DFT results

At the G0W0 from r²SCAN level, Rb<sub>2</sub>HgSe<sub>2</sub> (Pbam) shows a calculated E<sub>g</sub>^QP (G₀W₀) of 3.60 eV. At the G0W0 from r²SCAN level, CaSn<sub>4</sub>Te<sub>5</sub> (I4/mmm) shows a calculated E<sub>g</sub>^QP (G₀W₀) of 0.56 eV.